Simulation summary

A (101) slab of Fe₄CoSi (approximately 11 Å thick, indexed in the unit cell of the ordered structure) was studied in HSE06 hybrid DFT, where its net moment equals 2.11 μB per atom. Within AM05, Mg₃HfCo₈ in P3m1, no. 156 is found to have a density of states within about 0.4 eV of the Fermi level of 1.158 states/eV per atom, a spin polarisation near the Fermi level of -43.62 % and a largest spin moment on one atom of 1.240 μB. Hᵢ[0] in Hf₂ZrCo₄Si₄ in Immm, no. 71 (33-atom supercell, elemental reference states) was studied in DFT (PBEsol), where its defect formation energy equals -0.09 eV. Within HSE06 hybrid DFT, Ge₃SSeTe in Cm, no. 8 is found to have a calculated smallest direct gap of 0.567 eV. A (100) slab of Co₃Si in I4/mmm, no. 139 (7.1 Å thick) was studied in BLYP, where its work function equals 4.15 eV. Within HSE06 hybrid DFT, a (100) slab of Y₂Co₂Ga in Cmmm, no. 65 (5.6 Å thick) is found to have a net moment of 0.45 μB per atom. The (110) surface of Pd2In in C2/m (11.1 Å film) was studied in PET-OMAD-S (machine-learned potential), where its surface energy equals 1.52 J/m². Within SOGGA, V_P[0] in K₃BP₂ in C2/c, no. 15 (24-atom host supercell) is found to have a net spin moment of the cell of 0.999 μB and a largest spin moment on one atom of 0.116 μB. Nb_Pt (site 5 of 5) in Pt₅Se₉Te in P1, no. 1 (sublattice concentration 1/10) was studied in PET-OMat-S (machine-learned potential) (remark: doubtful: it includes the strain energy of another functional's geometry), where its substitution energy equals -0.10 eV. Within SG4, the (110) surface of pyrite-type PbO2 in Pa-3 (3.8 Å film) is found to have an electron affinity of 6.30 eV. C substituting for N (next to 2 Si and 2 Sn) in Sn3GeSi2N8 in R3m (1 in 16) was studied in HSE06 hybrid DFT, where its calculated widest gap near the Fermi level equals 1.234 eV and its calculated gap between filled and empty levels equals 0.000 eV. Within AM05, Cd_Mg (10-fold site) in Mg₅YPt in Cmcm, no. 63 (sublattice concentration 1/30) (remark: doubtful: it includes the strain energy of another functional's geometry) is found to have a substitution energy of -0.27 eV. Co_Fe in a sheet of YFeF₆ (25% Co doping) was studied in HSE06 hybrid DFT, where its height between the outermost atoms equals 2.533 Å, its mean distance from the doped site to its 6 nearest neighbours equals 1.922 Å and its change in area per atom equals -0.377 %. A neutral Mn vacancy (site 1 of 2) in Rb2Mn3S4 in C2/m (36-atom cell) was studied in PBEsol+DMFT (remark: not the ground state), where its largest lasting moment of a d shell in the paramagnet equals 4.679 μB and its largest instantaneous moment of a d shell equals 4.715 μB. The (110) surface of TaPt in Pmma (9.5 Å film) was studied in MS0, where its density of states within about 0.2 eV of the Fermi level equals 0.923 states/eV per atom. Within LAK, Hᵢ[0] in SrRhO₆At in P312, no. 149 (27-atom host supercell) is found to have a net spin moment of the cell of 1 μB and a largest spin moment on one atom of 0.351 μB. Within r2SCAN+rVV10, the (100) surface of Rh3Pd in I4/mmm (5.7 Å film) is found to have a work function of 5.11 eV. Within r2SCAN+rVV10, Ir_Cr[0] (site 2 of 2) in CrIr₂ in P6̄2m, no. 189 (27-atom host supercell) is found to have a density of states within about 0.4 eV of the Fermi level of 0.882 states/eV per atom. LaZr₈ in I4/mmm, no. 139 was studied in PET-OMAD-S (machine-learned potential), where its lowest optical phonon at the zone centre (negative if imaginary) equals 65.53 cm⁻¹. Within DFT-LDA, Si substituting for Se (site 1 of 2) in 4Hb-TaSe2 in P63/mmc (1 in 24) (remark: doubtful: it includes the strain energy of another functional's geometry) is found to have a substitution energy of 2.00 eV. A (110) slab of CaPtP in P2₁3, no. 198 (8.7 Å thick) was studied in r2SCAN meta-GGA, where its density of states within about 0.2 eV of the Fermi level equals 0.312 states/eV per atom. Within HSE06 hybrid DFT, In_Ga[0] in In₃GaTeS₃ in Pm, no. 6 (32-atom host supercell) is found to have a calculated widest gap near the Fermi level of 1.799 eV and a calculated gap between filled and empty levels of 1.799 eV. Within DFT (PBEsol), Ru2AgCu3 in Amm2 (remark: without LO-TO splitting) is found to have a top optical phonon of 238 cm⁻¹. ScPSe in P4/nmm, no. 129 was studied in HSE06 hybrid DFT, where its energy of formation equals -1.39 eV per atom. A (110) slab of Hf₅MnFe₄ in P4/mmm, no. 123 (8.8 Å thick) was studied in DFT (PBEsol), where its net moment equals 0.35 μB per atom. A (100) slab of SrZn₃ in C2/m, no. 12 (10.6 Å thick) was studied in DFT (PBEsol), where its work function equals 3.02 eV. Within PET-MAD-S 1.6 (machine-learned potential), a (112̄0) slab of Au₂Cu₂Sn₃Bi in P3m1, no. 156 (6.4 Å thick) is found to have a surface energy of 0.74 J/m². Au substituting for Ni (14-fold site) in Ni2Ge in P63/mmc (1 in 24) was studied in r2SCAN+rVV10, where its substitution energy equals 1.17 eV. Bᵢ[0] in Au₃Bi₅Sb in P31m, no. 157 (27-atom supercell, elemental reference states) was studied in DFT-LDA (remark: doubtful: it includes the strain energy of another functional's geometry), where its defect formation energy equals 1.80 eV. V_Rh[0] in Y₂RhSi₂ in C2/m, no. 12 (30-atom host supercell) was studied in r2SCAN meta-GGA, where its density of states within about 0.4 eV of the Fermi level equals 0.587 states/eV per atom. Within DFT (PBEsol), Gaᵢ[0] in In₇GaTe₈ in C2, no. 5 (32-atom host supercell) is found to have a calculated gap between filled and empty levels of 0.000 eV. Fe4Pt5Ni4 in I4/m was studied in PET-OMat-S (machine-learned potential), where its volume equals 12.7 Å³ per atom.